Q: What does r2SCAN+U+rVV10 give for F3MoO [Cm]?
A: The magnetization M is 0.00 Bohr magnetons per atom.